{"compound": "hexagonal Ti5Ge3", "space_group": "P6_3/mcm", "method": "r2SCAN", "theoretical density [g/cm^3]": 5.92, "energy relative to the most stable decomposition products [meV atom⁻¹]": -44, "cohesion energy [eV per atom]": 5.12, "density of states at the Fermi level [per eV per atom]": 0.55}
{"compound": "(10-11)-oriented rhombohedral CsLaTe2 surface", "space_group": "R-3m", "method": "r2SCAN+rVV10", "surface energy γ [J/m^2]": 0.5}
{"compound": "BaSi6N8", "space_group": "Imm2", "method": "DD-r2SCANH with spin-orbit coupling", "energy by which the lowest direct gap exceeds the band gap with the DD-r2SCANH functional [eV]": 0.42}
{"compound": "orthorhombic BaLu2O4", "space_group": "Pnma", "method": "r2SCAN", "κL along a at 300 K (BTE, r2SCAN) [W m⁻¹ K⁻¹]": 5.31, "κ_lat,b (300 K, BTE, r2SCAN) [W m⁻¹ K⁻¹]": 10.95, "c-axis κ_lat at 300 K from first-principles Boltzmann transport (r²SCAN) [W m⁻¹ K⁻¹]": 4.68, "phonon MFP at 50% of cumulative κL at 300 K from the Boltzmann transport equation with r2SCAN [nm]": 41.0, "mean κ_lat at 300 K with no phonon–isotope scattering (r2SCAN phonon BTE) [W m⁻¹ K⁻¹]": 7.01, "four-phonon scattering fraction for heat-carrying modes at 300 K from the Boltzmann transport equation with r2SCAN [%]": 4.6}
{"compound": "CaPrCrO4", "space_group": "Cmc21", "method": "r2SCAN+U", "remark": "without LO-TO splitting", "top zone-centre optical mode [cm^-1]": 808}
{"compound": "tetragonal BeSiSb2", "space_group": "I-42d", "method": "r2SCAN", "theoretical density [g/cm^3]": 4.74, "energy relative to the most stable decomposition products [meV atom⁻¹]": 34, "cohesion energy [eV per atom]": 3.36}
{"compound": "trigonal Li2CdO2", "space_group": "P-3m1", "method": "r2SCAN", "theoretical density [g/cm^3]": 5.21, "energy relative to the most stable decomposition products [meV atom⁻¹]": -1, "cohesion energy [eV per atom]": 3.67}
{"compound": "hexagonal Y2PtSe", "space_group": "P6_3/mmc", "method": "r2SCAN", "theoretical density [g/cm^3]": 7.69, "energy relative to the most stable decomposition products [meV atom⁻¹]": 103, "cohesion energy [eV per atom]": 5.72, "density of states at the Fermi level [per eV per atom]": 0.54}